{"compound": "K2MnSe2", "space_group": "Ibam, No. 72", "method": "r2SCAN+rVV10", "B0 [GPa]": 26}
{"compound": "As2CdCs2Rb2", "space_group": "R-3m, No. 166", "method": "r2SCAN+rVV10", "conduction-band effective mass [m0]": 0.29}
{"compound": "Bi2FeO6", "space_group": "P321", "method": "r2SCAN+U", "heat of formation [eV atom⁻¹]": -1.23}
{"compound": "MgSb4Se7", "space_group": "C2/m, No. 12", "method": "r2SCAN+rVV10", "electric field gradient Vzz at Mg [×10²¹ V/m²]": -1.15, "Mg quadrupolar asymmetry parameter ηQ": 0.07, "unsigned quadrupole coupling constant (QCC) of Mg [MHz]": 5.55, "highest ν_NQR(Mg) [MHz]": 1.66}
{"compound": "CsI3Zn", "space_group": "Cmc21, No. 36", "method": "r2SCAN+rVV10", "conduction-band effective mass [m0]": 0.41}
{"compound": "Ga2TiZr2", "space_group": "P4/mbm, No. 127", "method": "r2SCAN meta-GGA", "per-atom electron population of the occupied Zr(4d) states": 3.1, "barycentre of the filled part of the Zr 4d band referenced to the Fermi energy [eV]": -1.45, "per-atom electron population of the occupied Ti(3d) states": 2.7, "barycentre of the filled part of the Ti 3d band referenced to the Fermi energy [eV]": -0.86, "per-atom electron population of the occupied Ga(4s) states": 1.1, "barycentre of the filled part of the Ga 4s band referenced to the Fermi energy [eV]": -6.52}
{"compound": "La3NiC4", "space_group": "C2/m", "method": "r2SCAN meta-GGA", "reflectivity (450 nm) [%]": 36, "reflectivity (550 nm) [%]": 44, "reflectivity (633 nm) [%]": 53, "reflectivity (650 nm) [%]": 54}
{"compound": "Zr4NiGa3", "space_group": "Pmm2", "method": "r2SCAN meta-GGA", "maximum ρλ over the transport axes [×10⁻¹⁶ Ω m²]": 34.1}
{"compound": "BiSr2", "space_group": "I4/mmm, No. 139", "method": "r2SCAN+rVV10", "number of electrons per f.u. not assigned to any atom": 0.32}
{"compound": "Ca4PS2", "space_group": "Cmcm, No. 63", "method": "r2SCAN+rVV10", "mean net atomic charge of Ca from Bader analysis [e]": 1.40, "mean net atomic charge of P from Bader analysis [e]": -2.12, "mean net atomic charge of S from Bader analysis [e]": -1.58}
{"compound": "AmF8Rb3", "space_group": "I4/mmm, No. 139", "method": "r2SCAN meta-GGA", "conduction-band effective mass [m0]": 44.00}
{"compound": "RbPaSnS4", "space_group": "Imma", "method": "r2SCAN+rVV10", "energy separation between the two highest valence bands [eV]": 0.81}